Computed values

## GeSi2N4 in Pm, ε_biax = +1.2% in the (100) plane
GFN1-xTB (tight binding) results
atomic volume: 12 A^3/atom

## AsAl3B2N6 in P3m1
rev-vdW-DF2 results
a: 2.920 Å
c-axis lattice parameter: 15.46 Å
volumetric mass density: 3.804 g cm⁻³
average nearest-neighbour interatomic distance: 1.738 Å

## MnSe2O6 in P21/c, +3% uniaxial strain along [001]
GGA-PBEsol results
reciprocal of the direction-averaged inverse hole effective mass: 3.082 mₑ
max. atomic spin moment m_s: 2.675 Bohr magnetons
energy relative to the unstrained structure: 1.496 meV atom⁻¹
σ (uniaxial, tension positive): 1.328 GPa

## AlB3N4 in R3m, under 1.5 GPa pressure
rVV10 results
atomic volume: 9 A^3/atom

## Cu2O in Pn-3m, at 4 GPa
HSE results
calculated direct gap E_g,dir: 2.144 eV
lab value: Cu2O (cuprite, Pn-3m) at ambient pressure: band gap 2.2 eV

## In3GaAl2N6 in P3m1, +2.4% biaxial strain in the (11-20) plane, other dimensions held
HSE06@PBE results
calculated E_gap: 1.3 eV

## MgZnSiGeO6 in R3, ε_biax = -3% in the (0001) plane
r²SCAN results
remark: doubtful
reciprocal of the direction-averaged inverse hole effective mass: 1.851 mₑ

## In2SbBi in R3m, +0.8% biaxial strain in the (0001) plane
GGA-PBEsol results
atomic volume: 37 A^3/atom

## gallia in R3m
MACE-MPA-0 (machine-learned potential) results
heat of formation: -1.9 eV per atom
lab value: Ga2O3 (C2/m): formation enthalpy -259.9 kcal/mol (298 K)

## hcp platinum
GFN1-xTB (tight binding) results
remark: doubtful: it relaxed to a cell whose proportions differ from the given one's by over 8%
total energy with respect to the face-centered cubic phase: -32.31 meV atom⁻¹

## B4N3P in Imm2
GFN1-xTB (tight binding) results
atomic volume: 10 A^3/atom

## Al3GaSb2As2 in Pmm2
GGA-PBEsol results
calculated direct gap E_g,dir: 0.455 eV